Computed values

Formula; Symmetry; Case; Functional; Mean Al–O distance (defect Al to 2 O neighbours) [angstrom]; O–O bond length at the defect [angstrom]
cubic Sc2O3; Ia-3; Al on Sc's site next to a vacancy of Sc, charge 0, C1 symmetry; PBEsol at r2SCAN's lattice; 1.830; 1.336